RhNaTe$_{2}$ (P$\bar{3}$m1)
functional: r²SCAN
magnetic moment: 0.00 μB per atom

Pb3SnTe4 (R-3m)
functional: r2SCAN+rVV10
magnetic moment: 0.00 μB per atom

Ga$_{6}$Cr$_{2}$Hf$_{3}$ (Pmmn)
functional: r²SCAN
magnetic moment: 0.00 μB per atom

PbCl2-type BaBrCl
functional: r2SCAN+rVV10
magnetic moment: 0.00 μB per atom

Ta$_{4}$Ba$_{3}$O$_{12}$ (P$\bar{6}$m2)
functional: r²SCAN
magnetic moment: 0.00 μB per atom

Mn$_{2}$ScB$_{2}$ (I4/mmm)
functional: r²SCAN
magnetic moment: 0.00 μB per atom

SrO2 (I4/mmm)
functional: r²SCAN
magnetic moment: 0.00 μB per atom

FeSrC (P4/nmm)
functional: r2SCAN+rVV10
magnetic moment: 0.00 μB per atom

MgK$_{2}$SiSe$_{4}$ (I$\bar{4}$2m)
functional: HSEsol
magnetic moment: 0.00 μB per atom

SnSr$_{2}$ (Pnma)
functional: HSEsol
magnetic moment: 0.00 μB per atom

TlSe-type GaInSe$_{2}$ (I4/mcm)
functional: r²SCAN
magnetic moment: 0.00 μB per atom

MgSc$_{2}$H$_{2}$ (I4/mmm)
functional: r²SCAN
magnetic moment: 0.00 μB per atom

AgSrP (P6$_{3}$/mmc)
functional: r2SCAN+rVV10
magnetic moment: 0.00 μB per atom

CoTh$_{3}$Si$_{2}$ (Pnma)
functional: r²SCAN
magnetic moment: 0.17 μB per atom

α-AlLiO$_{2}$
functional: r²SCAN
magnetic moment: 0.00 μB per atom

TlNiP3O9 (R3)
functional: r2SCAN+U
remark: the magnetic order is undecided
magnetic moment: 0.14 μB per atom